formula; space group; method; bulk elastic modulus [GPa]
Al5PdY; P4/mmm; PET-OMAD-S (machine-learned potential); 89